Computed values

r2SCAN+rVV10 gives a T-phase (P42/nmc) Hf0.5Zr0.5O2 (001) film with 4 layers of metal ions and vacuum on both sides (indexed on a 3.6 × 3.6 × 5.2 Å cell, Hf and Zr in alternate planes, bare) (remark: this method missed its lab check; it may have no barrier to the lower form; only metastable) an interlayer relaxation between cation layers 1 and 2 relative to the bulk (numbered from the surface, averaged over both faces) of 2.0 % and an interlayer relaxation between cation layers 2 and 3 relative to the bulk (numbered from the surface, averaged over both faces) of 1.6 %.

transition-state theory on r2SCAN+rVV10 gives the reaction Ge2H6(g) → GeH3* + GeH3* (dissociative adsorption; GeH3 goes to the Ge adatom and GeH3 to the Ge rest atom) at an adatom and the nearest rest atom (bare Ge and bare Ge) on clean Ge(111)-(2×2) with adatoms (1.66 nm² cell) (remark: this method missed its lab check on barriers) a log10(rate/s⁻¹) per free site from the gas at 1 Torr, 300 °C of -2.1, a log10(rate/s⁻¹) per free site from the gas at 1 Torr, 400 °C of -1.5, a log10(rate/s⁻¹) per free site from the gas at 1 Torr, 500 °C of -1.0, a log10 of the rate constant in s⁻¹ from the adsorbed state at 300 °C of 5.2, a log10 of the rate constant in s⁻¹ from the adsorbed state at 400 °C of 6.2 and a log10 of the rate constant in s⁻¹ from the adsorbed state at 500 °C of 7.0.

transition-state theory on rev-vdW-DF2//r2SCAN+rVV10 (no better than guessing on published processes) predicts that the initial uptake of tricarbonyl(trimethylenemethane)ruthenium after the inhibitor aniline (100 Pa; a layer with a one-molecule gap in each cell wherever it stays) on bare Ru(0001) versus methylated amorphous SiO2 (a model of SiOCH), with 2.8 Si-CH3 and 1.4 OH per nm² (precursor at 10 Pa) (remark: this method missed its lab check on sticking probabilities; first steps on ideal surfaces, not a film's selectivity; one patch of a glass that a learned potential made; the limits are for a further step that takes 1 s or no time; the slab may have a lower form; this approach missed its lab check on selectivity; uptake on Ru(0001) may be too high; uptake on SiOCH is rough) has a lower bound on the orders of magnitude by which uptake is faster on Ru(0001) than on SiOCH at 250 °C of 9.9, a lower bound on the orders of magnitude by which uptake is faster on Ru(0001) than on SiOCH at 350 °C of 9.0, an upper bound on log10 of the uptake-rate ratio, Ru(0001) to SiOCH, at 250 °C of 12.3 and an upper bound on log10 of the uptake-rate ratio, Ru(0001) to SiOCH, at 350 °C of 13.1.

optB88-vdW//rev-vdW-DF2 predicts that the elementary step CF3C(O)CC(CF3)O* + * → CC(CF3)O* + CF3CO* on Ru(0001) (remark: the same calculation in rev-vdW-DF2 missed its lab check) has an ETS − EIS, with the adsorbed reactant as initial state of 0.68 eV.

transition-state theory on rev-vdW-DF2//r2SCAN+rVV10 predicts that the reaction O-H* + HfCl4 → O-HfCl3* + HCl at a full inhibitor layer of bis(dimethylamino)dimethylsilane (bound by SiMe2(NMe2)2 + H* → SiC4H12N* + C2H7N; 2.0 per nm²) on a-TiO2 slab with 4.1 surface OH per nm² (1.46 nm² cell, gas at 10 Pa) (remark: not checked against measurements; from a constrained structure, not a true saddle; one patch of a glass that a learned potential made; the products lie above the transition state; the separated products may be too high; with estimated vibrations) has a log10(net TOF / s⁻¹) at 150 °C, without competing reactions of 3.4, a log10(net TOF / s⁻¹) at 250 °C, without competing reactions of 3.0 and a log10(net TOF / s⁻¹) at 350 °C, without competing reactions of 2.6.

r2SCAN+rVV10//rev-vdW-DF2 gives HCN adsorbed on Ni(111) (remark: the same calculation in rev-vdW-DF2 missed its lab check) an adsorption energy E_ads (negative = bound) of -1.92 eV and an energy of formation from CH4(g), NH3(g) and H2(g) of 1.67 eV.

HSE06+D3(BJ)//r2SCAN+rVV10 gives Ta_1 on monolayer MoS2 (unreacted with the surface) (remark: the same calculation in r2SCAN+rVV10 missed its lab check; rests on an intact structure that is metastable against reacting with the surface) a single-atom adsorption strength relative to the gas-phase atom (higher = more strongly bound) of 3.05 eV.

r2SCAN+rVV10 predicts that TiO2:Y (rutile, 2 Y_Ti + 1 V_O in 8 f.u.) (lowest arrangement found, (101) film clamped to the lattice of SnO2, space group P1, the ideal rutile cell's axes) (remark: not checked against measurements) has an a of 4.769 Å, a cell parameter along the b axis of 4.756 Å, a c-axis lattice constant of 3.140 Å, a unit-cell volume per formula unit (V/Z) of 35.40 Å^3 and a largest cell-angle deviation Δθ_max from 90° of 6.1 °.

LDA on r2SCAN+rVV10 geometries predicts that a shorted capacitor of polar (Pca21) Hf0.5Zr0.5O2 (001) between Al(111) electrodes (8 cation planes thick, ordered alloy, fcc Al strained to fit the film, abrupt single-domain model, polarization counted from cubic fluorite) (remark: the same calculation in r2SCAN+rVV10 missed its lab check; the electrode is strained by up to 6.9%; includes any change in the interface's bonding) has a change in electron Schottky barrier height on polarization reversal (P away from minus toward the electrode) of -0.04 eV.

rev-vdW-DF2 predicts that a single Rh adatom on bare MgO(100) (remark: the same calculation in r2SCAN+rVV10 missed its lab check on metal adatoms) has an Ead, free-atom reference (negative for exothermic adsorption) of -1.721 eV.

transition-state theory on optB88-vdW//r2SCAN+rVV10 predicts that the reaction AlMe3 → AlMe2* + Me* (AlMe3 = trimethylaluminium) on clean (0001) facet of Co (0.84 nm² cell, gas at 10 Pa) (remark: r2SCAN+rVV10 missed its lab check on sticking probabilities; a lower, reacted state exists; no saddle was found; the adsorbed molecule has a nearly broken bond) has a log₁₀ of the forward reaction rate per surface site (s⁻¹) at 250 °C, back reaction ignored of 4.4.

DD-PBE0 on HSE06 geometries gives a nearest-neighbor W(In)–Va(Zn) pair in IGZO in P2/m (Ga and Zn ordered in rows, charge +2, spin 1/2, on the In site with 6 O at a mean 2.19 Å, about C1 symmetry, nucleus: In with 6 O at 2.13 to 2.29 Å, 3.27 Å from the atom with the most spin) (remark: not fully relaxed; the isotropic part lacks core polarization) an A_iso(¹¹⁵In) of -11.8 MHz and a b(¹¹⁵In) (A∥ = a + 2b) of -0.17 MHz.